{"formula": "AlNi5", "sg": "Pmmn", "xc": "MACE-MPA-0 (machine-learned potential)", "remark": "without LO-TO splitting", "top zone-centre optical mode [cm⁻¹]": 305}
{"formula": "C8H6S2", "sg": "P2_1/c", "case": "+2.4% shear strain between [001] and [010]", "xc": "r2SCAN+D3(BJ)", "remark": "without LO-TO splitting", "top zone-centre optical mode [cm⁻¹]": 3248}